{"compound": "ZrPtS4", "space_group": "#13", "method": "r²SCAN+D3(BJ)", "energy relative to the P2/m ordering [meV per atom]": -12.61}
{"compound": "HfZrB", "space_group": "#11", "system": "P21/m-ordered, unlike-pair fraction 54%", "method": "vdW-DF3-opt1", "remark": "doubtful: it includes the strain energy of another functional's geometry", "energy relative to the P2/m ordering [meV per atom]": 2.173}
{"compound": "Mg3Y2Lu2Co2", "space_group": "#6", "method": "r²SCAN+rVV10", "remark": "doubtful: it includes the strain energy of another functional's geometry", "energy relative to the P2/m ordering [meV per atom]": -7.128}
{"compound": "Cr2TaNbC4", "space_group": "#74", "system": "Imma-ordered, unlike-pair fraction 46%", "method": "HISS", "remark": "doubtful: it includes the strain energy of another functional's geometry", "energy relative to the P2/m ordering [meV per atom]": 20.84}
{"compound": "Rb4AuI2Cl", "space_group": "P-1", "method": "TM", "remark": "doubtful: it includes the strain energy of another functional's geometry", "energy relative to the P2/m ordering [meV per atom]": 8.589}
{"compound": "LaY2ScP4", "space_group": "#65", "method": "r2SCAN", "energy relative to the P2/m ordering [meV per atom]": -34.30}
{"compound": "Cs2CdPbO4", "space_group": "#1", "method": "PBEsol", "energy relative to the P2/m ordering [meV per atom]": 7.047}
{"compound": "LiNaBi2Te4", "space_group": "#74", "system": "Imma-ordered, unlike-pair fraction 62%", "method": "PBEsol", "energy relative to the P2/m ordering [meV per atom]": 56.97}
{"compound": "SrMgSn2Se4", "space_group": "#74", "system": "Imma-ordered, unlike-pair fraction 62%", "method": "mBEEF", "remark": "doubtful: it includes the strain energy of another functional's geometry", "energy relative to the P2/m ordering [meV per atom]": -28.59}
{"compound": "KRb2Ag3O6", "space_group": "#12", "system": "C2/m-ordered, unlike-pair fraction 33%", "method": "vdW-DF-cx", "remark": "doubtful: it includes the strain energy of another functional's geometry", "energy relative to the P2/m ordering [meV per atom]": 0.366}
{"compound": "Nb2V2Pt", "space_group": "#6", "system": "Pm-ordered, unlike-pair fraction 55%", "method": "AM05", "remark": "doubtful: it includes the strain energy of another functional's geometry", "energy relative to the P2/m ordering [meV per atom]": 7.527}
{"compound": "Cs2CaSnO4", "space_group": "P1", "method": "HSE06", "energy relative to the P2/m ordering [meV per atom]": -0.297}
{"compound": "K2CaTiSe4", "space_group": "#1", "method": "optB88-vdW", "remark": "doubtful: it includes the strain energy of another functional's geometry", "energy relative to the P2/m ordering [meV per atom]": -18.73}
{"compound": "Ba2SrCaS4", "space_group": "#2", "method": "HSE06", "energy relative to the P2/m ordering [meV per atom]": 18.89}
{"compound": "MnFe2SiGe", "space_group": "#25", "method": "PET-OMat-S (machine-learned potential)", "energy relative to the P2/m ordering [meV per atom]": -0.581}
{"compound": "La4GeAsSe2", "space_group": "Imma", "system": "Imma order with 46% unlike pairs", "method": "SevenNet-0 (machine-learned potential)", "energy relative to the P2/m ordering [meV per atom]": 0.208}